Computed values

## ordered Ga$_{0.75}$Al$_{0.25}$As (Cm), (0 1 0) surface, 10.2 Å thick film
HSE06@PBE results
calculated smallest direct gap: 1.885 eV
measured: Ga0.75Al0.25As (alloy, F-43m): band gap 1.81 eV (film, 300 K, direct, reflectivity)

## InSc2N3 (P3m1), O substituting for N (next to 4 Sc), 16.7% O
LDA results
remark: doubtful
net spin moment of the cell: 0.281 μB
largest spin moment on one atom: 0.103 μB

## MnBi$_2$Se$_2$Te$_2$ (R3m)
PBE+D3(BJ) results
net moment: 0.7 μB per atom

## WC-type niobium mononitride, (11-20) surface, 7.3 Å thick film
optB88-vdW results
work function: 4.4 eV
measured: NbN (phase not stated): work function 3.92 eV

## Mg4ZnO5 (C2/m), (100) surface, 17.2 Å film
GGA-PBEsol results
ionization potential: 4.3 eV

## Ga$_3$SbAs$_2$ (P3m1)
r²SCAN results
calculated gap between filled and empty levels: 0.000 eV

## MnP-type nickel monosilicide, (1 0 0) surface, 7.7 Å thick film
GGA-PBE results
density of states within about 0.2 eV of the Fermi level: 0.570 states/eV per atom

## Ni3Sn-type Sc$_3$In, $\mathrm{H_{i}}^{×}$, 24-atom host supercell, In-rich regime
GGA-PBE results
defect formation energy: -0.7 eV

## In$_3$PAs$_2$ (Imm2)
SevenNet-0 (machine-learned potential) results
volume: 28 Å³ per atom

## A15 niobium-germanium, $\mathrm{H_{i}}^{×}$, simulation box of 32 atoms
GGA-PBEsol results
largest shift of a host atom: 0.075 Å

## ordered NiSi$_{0.5}$Ge$_{0.5}$ (Pmc2$_1$), (0 1 0) surface, 16.9 Å thick film
GGA-PBEsol results
mean distance to the nearest neighbour: 2.286 Å
distance between the film's outermost nuclei: 15.50 Å
shortest distance between two atoms: 2.215 Å

## hexagonal GST-147, $\mathrm{Te_{Sb}}^{×}$ (site 2 of 2), 36-atom supercell, elemental reference states
SevenNet-0 (machine-learned potential) results
remark: doubtful: it includes the strain energy of another functional's geometry
defect formation energy: 0.5 eV